DFT results

Au$_2$ZnSb$_2$ (space group No. 139)
functional: DFT (PBE)
density of electronic states g(E) within roughly 0.2 eV on either side of the Fermi level: 0.511 states/eV per atom

TaNb2P3 (space group I4/mmm)
functional: DFT (PBEsol)
density of electronic states g(E) within roughly 0.2 eV on either side of the Fermi level: 0.765 states/eV per atom

SnHfSe$_2$Te$_2$, sheet, at the lattice parameters of HfTiSe$_2$Te$_2$
functional: r2SCAN+rVV10
density of electronic states g(E) within roughly 0.2 eV on either side of the Fermi level: 0.245 states/eV per atom

simple cubic Sb
functional: WC
remark: doubtful
density of electronic states g(E) within roughly 0.2 eV on either side of the Fermi level: 0.502 states/eV per atom
avg. Fermi velocity v$_F$: 15.90 10⁵ m/s

MoNbAs$_2$ (space group No. 25), biaxially strained by +1% in the (010) plane
functional: DFT (PBE)
density of electronic states g(E) within roughly 0.2 eV on either side of the Fermi level: 0.436 states/eV per atom
avg. Fermi velocity v$_F$: 3.779 10⁵ m/s

TiHfSi$_2$ (space group No. 26), +2% equibiaxial strain in (001), other strain components zero
functional: DFT (PBE)
density of electronic states g(E) within roughly 0.2 eV on either side of the Fermi level: 0.291 states/eV per atom
strain energy: 13.21 meV atom⁻¹
⟨σ$_∥$⟩ (tension positive): 6.406 GPa

CoFeLu$_2$C$_2$ (space group No. 47), +2.4% equibiaxial strain in (100), other strain components zero
functional: DFT (PBEsol)
remark: doubtful: the average over energy may be far from the value at the Fermi level itself, and can even change the other way
density of electronic states g(E) within roughly 0.2 eV on either side of the Fermi level: 0.660 states/eV per atom

AlCuCoTi (space group No. 99), +1% [100] uniaxial strain
functional: DFT (PBEsol)
density of electronic states g(E) within roughly 0.2 eV on either side of the Fermi level: 0.712 states/eV per atom
avg. Fermi velocity v$_F$: 3.004 10⁵ m/s
strain energy: 0.672 meV atom⁻¹
σ$_{uniaxial}$ (tensile > 0): 1.507 GPa

Sn$_7$C (space group No. 38)
functional: PW91
density of electronic states g(E) within roughly 0.2 eV on either side of the Fermi level: 0.311 states/eV per atom

Ga$_3$InN$_2$As$_2$ (space group No. 6), uniaxial [010] strain of +1%, laterally clamped
functional: DFT (PBEsol)
density of electronic states g(E) within roughly 0.2 eV on either side of the Fermi level: 0.128 states/eV per atom

BeCdNF (space group P3m1), at 5 GPa
functional: r2SCAN meta-GGA
density of electronic states g(E) within roughly 0.2 eV on either side of the Fermi level: 0.163 states/eV per atom

MnS (space group P63/mmc)
functional: RPBE
remark: doubtful
density of electronic states g(E) within roughly 0.2 eV on either side of the Fermi level: 0.223 states/eV per atom

AlCuCaSb$_2$ (space group No. 156)
functional: r2SCAN meta-GGA
density of electronic states g(E) within roughly 0.2 eV on either side of the Fermi level: 0.065 states/eV per atom

AlZr$_3$ (space group No. 221)
functional: PBEsol+SOC
density of electronic states g(E) within roughly 0.2 eV on either side of the Fermi level: 0.754 states/eV per atom
avg. Fermi velocity v$_F$: 3.227 10⁵ m/s

B2 RuHf (space group No. 221)
functional: revTPSS
density of electronic states g(E) within roughly 0.2 eV on either side of the Fermi level: 0.210 states/eV per atom
avg. Fermi velocity v$_F$: 7.790 10⁵ m/s

TaVCN (space group R3m)
functional: AM05
density of electronic states g(E) within roughly 0.2 eV on either side of the Fermi level: 0.426 states/eV per atom
avg. Fermi velocity v$_F$: 4.684 10⁵ m/s